Computed values

Within r2SCAN+rVV10, the reaction Ge-O + H2O → Ge-OH + H-O of one molecule with one Ge-O bond in amorphous GeO2 network (at one 1.77 Å bond picked for a low transition state and for a low product, with the attacked Ge bonded to 4 O, and the leaving O to 2 Ge at an angle of 114° to the bond, in the product) (remark: a learned potential made the glass) is found to have a leaving-group distance d(Ge–O_lg) at the attacked Ge of 3.34 Å, a distance between the attacked Ge and the O of the molecule of 1.77 Å, a distance between the attacking molecule's oxygen and the transferring hydrogen of 1.69 Å and a r(leaving O···transferred H) of 0.99 Å.